First-principles data

Al3In2As2P3 (space group Cm, no. 8) by PBE+D3 (remark: doubtful: it includes the strain energy of another functional's geometry) -> formation energy -0.4 eV/atom
BiAgS (space group Pnma, no. 62) by DFT-PBEsol (remark: doubtful: it includes the strain energy of another functional's geometry) -> formation energy 0.0 eV/atom
IrSi2 (space group Fm-3m, no. 225) by DFT (r2SCAN) -> formation energy -0.5 eV/atom
HfGe2SiO8 (space group Pm, no. 6) by revPBE (remark: doubtful: it includes the strain energy of another functional's geometry) -> formation energy -2.1 eV/atom